First-principles data

crystal  functional  shortest bond from adsorbate C to surface Si [Å]  shortest bond from adsorbate C to surface Ni [Å]  longest C-C bond length within the adsorbate [Å]
CH2CCHCCH2 adsorbed on Ni/Si-terminated NiSi(010) (axes b < a < c)  rev-vdW-DF2  1.91  2.08  1.51